Calculated properties

We ran HSE06 on Ca3AuSn3Ge2 [No. 157] and found that its average DOS within approximately ±0.4 eV of the Fermi level is 0.335 states/eV per atom.
When Fe substituting for V in VW3Cr4 [P4/mmm] (1 in 4) is calculated with r2SCAN (remark: doubtful), the spin polarisation near the Fermi level is -7.36 %, the M_tot per cell is 5.148 μB and the largest single-site spin moment (m_max) is 1.363 μB.
We ran r2SCAN on Rb2MgMnF6 [P4/mmm] (remark: not the ground state) and found that its calculated largest gap near EF is 3.380 eV and its calculated E_gap (HOMO-LUMO) is 3.380 eV.
When Ca2Sc3InO8 [No. 8] is calculated with HSE06, the cell volume per atom is 12.0 Å³ per atom.